Computed values

r2SCAN predicts that Fe6Pt5Ni (Immm) has an E_f of -0.3 eV/atom.